{"formula": "trigonal Cd₆Mg₂S₅Se₃", "sg": "P3m1", "xc": "PET-OMat-S (machine-learned potential)", "formation energy [eV atom⁻¹]": -0.81}